First-principles data

## C12H12BIN2O3 in P-1
r2SCAN+rVV10 shifted to the HSE06 gap results
lowest photon energy with direct absorption coefficient α_dir ≥ 1 μm⁻¹: 3.72 eV
calculated absorption onset relative to the band gap: 0.17 eV
lowest photon energy with direct absorption coefficient α_dir ≥ 10 μm⁻¹: 4.60 eV
α at 589 nm (direct transitions only): 0.00 per μm
maximum theoretical PV efficiency for a 0.5-micrometer-thick absorber (direct absorption only): 0.6 %

## Bi6TiV2O16 in C2
r2SCAN shifted to the HSE06 gap results
lowest photon energy with direct absorption coefficient α_dir ≥ 1 μm⁻¹: 3.95 eV
calculated absorption onset relative to the band gap: 0.48 eV
lowest photon energy with direct absorption coefficient α_dir ≥ 10 μm⁻¹: 4.39 eV
α at 589 nm (direct transitions only): 0.00 per μm
maximum theoretical PV efficiency for a 0.5-micrometer-thick absorber (direct absorption only): 0.8 %

## Sc(H2PO4)3 in R3c
r2SCAN shifted to the HSE06 gap results
lowest photon energy with direct absorption coefficient α_dir ≥ 1 μm⁻¹: 7.46 eV
calculated absorption onset relative to the band gap: 0.11 eV
lowest photon energy with direct absorption coefficient α_dir ≥ 10 μm⁻¹: 7.54 eV
α at 589 nm (direct transitions only): 0.00 per μm
maximum theoretical PV efficiency for a 0.5-micrometer-thick absorber (direct absorption only): 0.0 %

## C8H4B2S6 in P21/c
r2SCAN+rVV10 shifted to the HSE06 gap results
lowest photon energy with direct absorption coefficient α_dir ≥ 1 μm⁻¹: 3.15 eV
calculated absorption onset relative to the band gap: 0.12 eV
lowest photon energy with direct absorption coefficient α_dir ≥ 10 μm⁻¹: 3.30 eV
α at 589 nm (direct transitions only): 0.00 per μm
maximum theoretical PV efficiency for a 0.5-micrometer-thick absorber (direct absorption only): 3.0 %

## Ag3InF6 in R-3c
r2SCAN shifted to the HSE06 gap results
lowest photon energy with direct absorption coefficient α_dir ≥ 1 μm⁻¹: 3.41 eV
calculated absorption onset relative to the band gap: 0.56 eV
lowest photon energy with direct absorption coefficient α_dir ≥ 10 μm⁻¹: 6.21 eV
α at 589 nm (direct transitions only): 0.00 per μm
maximum theoretical PV efficiency for a 0.5-micrometer-thick absorber (direct absorption only): 2.4 %

## CaZnTi2O6 in C2/c
r2SCAN shifted to the HSE06 gap results
lowest photon energy with direct absorption coefficient α_dir ≥ 1 μm⁻¹: 5.18 eV
calculated absorption onset relative to the band gap: 0.03 eV
lowest photon energy with direct absorption coefficient α_dir ≥ 10 μm⁻¹: 5.54 eV
α at 589 nm (direct transitions only): 0.00 per μm
maximum theoretical PV efficiency for a 0.5-micrometer-thick absorber (direct absorption only): 0.0 %

## AlBr3 (aluminium tribromide) in C2/m
r2SCAN+rVV10 shifted to the HSE06 gap results
lowest photon energy with direct absorption coefficient α_dir ≥ 1 μm⁻¹: 5.25 eV
calculated absorption onset relative to the band gap: 0.48 eV
lowest photon energy with direct absorption coefficient α_dir ≥ 10 μm⁻¹: 5.55 eV
α at 589 nm (direct transitions only): 0.00 per μm
maximum theoretical PV efficiency for a 0.5-micrometer-thick absorber (direct absorption only): 0.0 %

## Na2InVF8 in Cmmm
r2SCAN+U shifted to the HSE06 gap results
lowest photon energy with direct absorption coefficient α_dir ≥ 1 μm⁻¹: 5.91 eV
calculated absorption onset relative to the band gap: 2.25 eV
lowest photon energy with direct absorption coefficient α_dir ≥ 10 μm⁻¹: 7.25 eV
α at 589 nm (direct transitions only): 0.00 per μm
maximum theoretical PV efficiency for a 0.5-micrometer-thick absorber (direct absorption only): 0.0 %